{"formula": "rhombohedral CdNiO2", "sg": "R-3m", "case": "neutral Ni vacancy, 28-atom host supercell", "xc": "GGA-PBEsol", "remark": "doubtful", "spin polarization near E_F [%]": 53.18}